Calculated properties

GaN, Mn_Ga–S_N pair, charge +1, spin 2, about Cs symmetry, nucleus: Ga with 4 N at 1.94 to 1.96 Å, 3.29 Å from the atom with the most spin, mean of 2 alike
functional: HSE06
remark: the isotropic part lacks core polarization
principal value of A(⁶⁹Ga) closest to zero: 16.4 MHz
⁶⁹Ga principal hyperfine coupling constant (second largest in magnitude): 16.7 MHz
⁶⁹Ga principal hyperfine coupling constant (largest in magnitude): 19.5 MHz

beta-Ga2O3 in C2/m, Ti on Ga's site next to Zn on Ga's site, charge +1, spin 1/2, on the Ga site with 4 O at a mean 1.84 Å and the Ga site with 6 O at a mean 2.00 Å, about C1 symmetry, nucleus: Ga with 4 O at 1.83 to 1.87 Å, 3.29 Å from the atom with the most spin
functional: HSE06
remark: the isotropic part lacks core polarization
principal value of A(⁶⁹Ga) closest to zero: -25.6 MHz
⁶⁹Ga principal hyperfine coupling constant (second largest in magnitude): -26.7 MHz
⁶⁹Ga principal hyperfine coupling constant (largest in magnitude): -27.4 MHz